Simulation summary

- monoclinic Sc4TiVPd6 in C2/m: PET-OMat-S (machine-learned potential) volume 17.4 Å³/atom
- cubic Mg3GeN in Pm-3m: WC volume 15.6 Å³/atom